First-principles data

ZrCu2P2 in P-3m1 by r²SCAN → quadrupole coupling size (Cu) 4.88 MHz, highest NQR line (Cu) 2.44 MHz, field gradient Vzz (P) 0.72 ×10²¹ V/m², field gradient's asymmetry (P) 0.00
Cs3RuOF5 in I4mm by r²SCAN → quadrupole coupling size (O) 2.65 MHz, highest NQR line (O) 0.795 MHz
ZnMnGe₂O₆ in P2₁/c, monoclinic by r2SCAN+U → quadrupole coupling size (Mn) 16.1 MHz, highest NQR line (Mn) 4.40 MHz
C₂H₂₀GaNO₁₄S₂ in P2₁, monoclinic by r2SCAN+rVV10 → quadrupole coupling size (Ga) 4.49 MHz, highest NQR line (Ga) 2.28 MHz
Cs2NaAmBr6 in Fm-3m by r2SCAN+rVV10 → quadrupole coupling size (Na) 0.030 MHz, highest NQR line (Na) 0.015 MHz, field gradient Vzz (Br) 7.09 ×10²¹ V/m², field gradient's asymmetry (Br) 0.20, quadrupole coupling size (Br) 52.9 MHz, highest NQR line (Br) 26.6 MHz
Na₃Sc₂(BO₃)₃ in R-3c, rhombohedral by r²SCAN → quadrupole coupling size (Sc) 6.52 MHz, highest NQR line (Sc) 1.40 MHz, field gradient Vzz (B) 2.64 ×10²¹ V/m², field gradient's asymmetry (B) 0.07, quadrupole coupling size (B) 2.59 MHz, highest NQR line (B) 1.29 MHz
La₂CoPtN in P4/mmm, tetragonal by r²SCAN → quadrupole coupling size (Co) 90.1 MHz, highest NQR line (Co) 19.3 MHz, field gradient Vzz (N) 0.43 ×10²¹ V/m², field gradient's asymmetry (N) 0.07, quadrupole coupling size (N) 0.214 MHz, highest NQR line (N) 0.164 MHz
Zr5Ge2As2 in Cmce by r²SCAN → quadrupole coupling size (As) 30.4 MHz, highest NQR line (As) 17.0 MHz
HfNiPt in P4/nmm, tetragonal by r²SCAN → quadrupole coupling size (Ni) 4.25 MHz, highest NQR line (Ni) 2.12 MHz
Pd₆Ge₂Sb in P-62m, hexagonal by r²SCAN → quadrupole coupling size (Sb) 153 MHz, highest NQR line (Sb) 45.9 MHz
GaCr₂Ti₂S₈ in Imm2, orthorhombic by r²SCAN → quadrupole coupling size (Cr) 3.74 MHz, highest NQR line (Cr) 1.87 MHz, field gradient Vzz (Ti) 2.93 ×10²¹ V/m², field gradient's asymmetry (Ti) 0.48, quadrupole coupling size (Ti) 17.5 MHz, highest NQR line (Ti) 3.66 MHz
TcOCl₂ in Immm, orthorhombic by r2SCAN+rVV10 → quadrupole coupling size (Cl) 32.5 MHz, highest NQR line (Cl) 16.3 MHz